First-principles data

CaAg2 in Imma was studied in r²SCAN+SOC (remark: not checked against measurements), where its total EPC strength λ equals 0.192, its λ_tr (∥ a) equals 0.171, its transport e-ph coupling strength in the b direction, λ_tr,b equals 0.203, its λ_tr,c equals 0.177 and its ω_log equals 9.00 meV.
Within r²SCAN+SOC, orthorhombic MoCo₂B₄ in Immm (remark: not checked against measurements) is found to have a total EPC strength λ of 0.182, a λ_tr (∥ a) of 0.172, a transport e-ph coupling strength in the b direction, λ_tr,b of 0.213, a λ_tr,c of 0.180 and an ω_log of 35.1 meV.
Within GGA-PBEsol, orthorhombic LiIr₃ in Imm2 (remark: not checked against measurements) is found to have a total EPC strength λ of 0.444, a λ_tr (∥ a) of 0.483, a transport e-ph coupling strength in the b direction, λ_tr,b of 0.463, a λ_tr,c of 0.473 and an ω_log of 15.9 meV.
Within RPBE, orthorhombic LiRh₃ in Imm2 (remark: not checked against measurements) is found to have a total EPC strength λ of 0.412, a λ_tr (∥ a) of 0.480, a transport e-ph coupling strength in the b direction, λ_tr,b of 0.430, a λ_tr,c of 0.440 and an ω_log of 18.0 meV.